Ti in the symmetric tilt Σ3(111)/[11̄0] GB of fcc Cu, one solute atom per 0.66 nm²
functional: GGA-PBEsol
remark: the same calculation in r2SCAN missed its lab check
minimum segregation energy over all sites, relative to a substitutional site in bulk Cu (negative if bound): 0.02 eV

Al₂O₃ on In₀.₅Ga₀.₅As(001) with cation termination, mean line of the regular O atoms inside the amorphous Al2O3 in a stack
functional: PBEsol ΔSCF on HSE06 geometries
remark: one small model of the interface; the alloy is an ordered stand-in
O 1s core-level binding energy with respect to the valence band maximum of In₀.₅Ga₀.₅As, calibrated against one experimental line: 531.13 eV

reaction Ir(MeCp)(cod)* + O* → Ir(cyclo[C(CH2)CHCHCHCH])(cod)* + OH* on Ir(211), cod: 1,5-cyclooctadiene
functional: optB88-vdW//rev-vdW-DF2
remark: this method puts whole depositions too far uphill
energy change of the surface reaction, each species adsorbed on its own: -0.62 eV

amorphous SiO₂ surface with an OH density of 4.1 nm⁻², reaction C7H18NO2Si* + H* → C3H9N + C4H10O2Si* at a full inhibitor layer of (3-aminopropyl)triethoxysilane (bound by APTES + H* → SiC7H18NO2* + C2H6O; 1.4 per nm²), 1.45 nm² cell
functional: r²SCAN+rVV10
remark: this method missed its lab check on layers' densities and losses; one patch of a glass that a learned potential made; the slab has a lower form
reaction energy before product desorption: 0.71 eV
energy of reaction to the separated products: 1.24 eV
gaseous product desorption energy: 0.52 eV

stack of monoclinic HfO2(010) between TiN(001) electrodes with 7.5 more O per nm², interface 1
functional: GGA-PBEsol
remark: one small model of the interface; the same calculation in HSE06 failed its lab check
E_CBM(oxide) − EF: 1.67 eV

cleavage of one H atom from adsorbed CH₃CH₂CH₂CH to form CH₃CH₂CH₂C* and H* on the Sc/Si termination of ScSi(010) (axes chosen so that c < a < b)
functional: harmonic transition-state theory on optB88-vdW//rev-vdW-DF2
remark: the same calculation in rev-vdW-DF2 missed its lab check on barriers; the program warned about an electronic state
base-10 logarithm of the forward reaction rate constant in s⁻¹ at 200 °C: 5.1
base-10 logarithm of the forward reaction rate constant in s⁻¹ at 300 °C: 6.4
base-10 logarithm of the forward reaction rate constant in s⁻¹ at 400 °C: 7.4
common logarithm of the rate constant of the back reaction in s⁻¹ per site, at 300 °C and unit coverages: 3.6

gaseous In(O2CH)3, name: tris(formato)indium
functional: binary-encounter-Bethe (BEB) theory on Hartree-Fock orbitals with an ωB97M-V threshold
remark: not checked against measurements
Maxwell-averaged electron ionisation rate coefficient ⟨σv⟩ at Te = 2 eV: 1.7e-16 m³/s
Maxwell-averaged electron ionisation rate coefficient ⟨σv⟩ at Te = 3 eV: 1.7e-15 m³/s
Maxwell-averaged electron ionisation rate coefficient ⟨σv⟩ at Te = 5 eV: 1.4e-14 m³/s
Maxwell-averaged electron ionisation rate coefficient ⟨σv⟩ at Te = 10 eV: 8.5e-14 m³/s

H_i in amorphous InGaZnO₄, charge -1, as a hydroxyl whose O is bonded to Ga at 1.89 Å, In at 2.25 Å, with the next O 1.83 Å from H
functional: r²SCAN
remark: a learned potential made the glass; this method's wavenumbers just missed their lab check
harmonic ν(O-H): 3326 cm⁻¹
d_O-H: 0.984 Å
net charge on H by Bader partitioning: 0.61 e

rearranged form of bare β-Ga2O3(010), after replacing 0.7 O per nm² by S, reaction O(surface) + 1/2 S2(g) → S(surface) + 1/2 O2(g), 1.37 nm² cell
functional: r²SCAN+rVV10
remark: not checked against measurements
coverage-averaged reaction energy, 0 → this coverage: 0.34 eV

amorphous oxide with a metal composition of In:Ga:Zn = 4:1:1, O atom (neighbours In at 2.12 Å (which has 5 O), In at 2.17 Å (6 O), In at 2.23 Å (5 O), In at 2.24 Å (6 O); 2.74 Å from the defect) at an O vacancy (charge +1; the missing O was bonded to 4 In; nearest metals In at 2.2 Å, In at 2.2 Å, In at 2.3 Å, In at 2.7 Å and In at 3.8 Å)
functional: LAK on r²SCAN geometries
remark: a learned potential made the glass; it may ionize in a larger cell; this form is never the stable one in HSE06
site-projected s spin magnetisation (PAW sphere): 0.009 electrons
α minus β p-electron population in the atom's PAW sphere: 0.054 electrons

gas-phase reaction HfI4 + Si(OH)3(Si(OH)3) → Hf(Si(OH)3)I3 + SiI(OH)3, second reactant: a molecular model of an oxygen vacancy, which is an Si-Si bond; surface modeled: silica
functional: ωB97M-V//ωB97X-D3(BJ)
remark: not checked against measurements; the pair has a much lower bound form, so the molecule may stay on the site instead; the new group bends back onto the metal, which a surface may not allow
298 K reaction enthalpy: 74.8 kJ mol⁻¹
ΔG_rxn (100 °C, 1 bar): 64.0 kJ mol⁻¹
ΔG_rxn (200 °C, 1 bar): 60.8 kJ mol⁻¹
ΔG_rxn (300 °C, 1 bar): 57.5 kJ mol⁻¹
ΔG_rxn (400 °C, 1 bar): 54.2 kJ mol⁻¹

aqueous Si(CH₂SiH₃)(OH)₂-NHSiH₃ + HF reaction (Si–N cleavage, SiCN cluster model), 3 further explicit waters, etchant at 1 mol/L, associative path
functional: LC-ωPBE-D3(BJ)/SMD//B3LYP-D4
remark: this method missed its lab check
relative Gibbs energy of the pre-reactive complex (25 °C, separated reactants as zero): 28.4 kJ mol⁻¹
activation free energy from the separated reactants to the first transition state (Si–F bond formation) at 25 °C: 53.3 kJ mol⁻¹
Gibbs free energy change for forming the intermediate adduct from the separated reactants at 25 °C: -3.2 kJ mol⁻¹
relative free energy of TS2 at 25 °C (Si-N cleavage, separated reactants taken as zero): 2.6 kJ mol⁻¹
ΔG(separated reactants → product complex) at 25 °C: -33.2 kJ mol⁻¹

gaseous HSCH2CH2SH, name: 1,2-ethanedithiol
functional: r²SCAN-D4//ωB97X-D3(BJ)
remark: this method's mean absolute error is over its lab check's limit
first vertical ionization energy: 8.75 eV

bixbyite Y₂O₃(111) with a bridging hydroxyl coverage of 3.1 OH/nm², reaction OH* + MeSO3H → O3SMe* + H2O (surface group's replacement), 1.94 nm² cell
functional: HSE06-D3(BJ)//r²SCAN+rVV10
remark: not checked against measurements; the product isn't quite the equation's
overall reaction energy, from separated reactants to separated products: -1.76 eV
reaction energy excluding product desorption (separated reactants to adsorbed products): -2.80 eV
ΔE_des of the gaseous product: 1.04 eV

the product complex of the gas-phase ligand exchange ScCp3 + Al(CH3)3 → Sc(CH3)Cp2 + Al(CH3)2Cp, singlet
functional: r²SCAN-D4//ωB97X-D3(BJ)
remark: not checked against measurements
H_rel (298 K, separated reactants as zero): -69.4 kJ mol⁻¹

gaseous CBr3I, name: tribromoiodomethane
functional: ωB97M-V//ωB97X-D3(BJ)
I 5p weight in the hole orbital created by vertical ionization: 79 %
Br 4p weight in the hole orbital created by vertical ionization: 21 %
√⟨r²⟩ of the orbital emptied upon vertical ionization: 2.0 Å